crystal, symmetry, method, σ_abs/V for a small spherical nanoparticle in water at λ = 400–700 nm [μm²/μm³], σ_abs/V for a small spherical nanoparticle in water at λ = 700–1350 nm [μm²/μm³]
FeCo2Al3, P4/mmm, r2SCAN, 17, 5.1